Compound & Symmetry & Case & Method & avg. 1NN radial relaxation around the defect (+ outward, − inward) [Å] & Maximum host-atom displacement [Å] \\
\hline
selenium monosulfide (SeS) & P2, monoclinic & neutral Se monovacancy (V$_{Se}$) (next to 2 S), 24-atom supercell & PBE+D3(BJ) & -0.032 & 0.217 \\
Sn4As3 & R-3m & neutral As vacancy (site 1 of 2), 28-atom cell & r2SCAN & -0.098 & 0.168 \\
Si$_{4}$C$_{3}$Ge & I$\bar{4}$2m, tetragonal & neutral Ge antisite on the C site (Ge$_{C}$) (site 2 of 2), 32-atom supercell & PBE & 0.361 & 0.370 \\
ordered W$_{0.5}$Mo$_{0.5}$Se$_{1.5}$Te$_{0.5}$ & P3m1, trigonal & neutral W monovacancy (V$_{W}$) (next to 6 Se), 36-atom supercell & PBE+D3(BJ) & 0.006 & 0.064 \\
ordered Sc$_{0.25}$Ga$_{0.25}$Al$_{0.5}$N & Cm, monoclinic & neutral Ga antisite on the Sc site (Ga$_{Sc}$), 32-atom supercell & PBEsol & -0.088 & 0.095 \\
MoTiN$_{2}$ & P$\bar{3}$m1, trigonal & neutral Ti antisite on the Mo site (Ti$_{Mo}$), (0001)-oriented, in-plane biaxial strain of +0.5%, supercell size 36 atoms & PBE & -0.028 & 0.049 \\
Ni2CuAl3 & Cmmm & neutral Cu vacancy, 24-atom cell & PBEsol & -0.030 & 0.111 \\
gallium(III) nitride (GaN) & R$\bar{3}$m, rhombohedral & neutral N monovacancy (V$_{N}$), 28-atom supercell & PBEsol & -0.247 & 0.247 \\